Calculated properties

Task: estimate the PBEsol result for PtNi2Ge4 [R-3m, rhombohedral].
Answer: bulk modulus 141 GPa

Task: estimate the r²SCAN result for La2AgAuIn2Ga4 [C2, monoclinic].
Answer: density of states within about 0.2 eV of the Fermi level 0.289 states/eV per atom